- BaTa2Se2S4 [Cm]: HSE06 mean atomic volume 27.9 A^3/atom
- PtCoNi [P3m1]: AM05 (remark: doubtful: it includes the strain energy of another functional's geometry) formation energy 0.07 eV atom⁻¹
- PdGaBr6 [P-1]: r2SCAN mean density of states in a window of roughly ±0.2 eV centred on E_F 0.612 states/eV per atom
- In2GaSe2S [P3m1]: GLLB-SC directionally averaged hole effective mass (harmonic mean) 0.384 m0